Computed values

Calculations on a neutral V_Te center (next to 3 Cd and 1 Zn) in rhombohedral CdZnTe2 [R3m] (28-atom supercell, elemental reference states) with revPBE (remark: doubtful: it includes the strain energy of another functional's geometry) yield an E_form of 1.84 eV. Calculations on a neutral Pd_i center in half-Heusler ZrPdSn (24-atom supercell, elemental reference states) with DFT-r2SCAN yield an E_form of 0.25 eV. Calculations on the (10-10) surface of PdNi [R-3m] (4.6 Å film) with PW91 (remark: doubtful: it includes the strain energy of another functional's geometry) yield a surface energy per unit area of 1.80 J/m2. With WC, we obtain for the (100) surface of Fe3NiP2 [Pmn21] (5.3 Å film) a net magnetization of 0.89 μB/atom.